α-cristobalite SiO2(101) with 4.9 Cl per nm², recoil ejection of O from the surface, kick along the outward normal to the O atom, which has 2 O-Si bonds to the surface and lies 1.87 Å below the highest atom, 1.63 nm² cell at 0 K, one trajectory after a recoil of 11.28 eV by r²SCAN molecular dynamics => out-of-plane kinetic energy of the oxygen atom at 4.75 fs 9.34 eV, out-of-plane kinetic energy of the oxygen atom at 10.37 fs 5.37 eV, out-of-plane kinetic energy of the oxygen atom at 18.59 fs 2.02 eV, out-of-plane kinetic energy of the oxygen atom at 28.8 fs 1.13 eV, out-of-plane kinetic energy of the oxygen atom at 45.35 fs 0.58 eV, out-of-plane kinetic energy of the oxygen atom at 66.35 fs 0.39 eV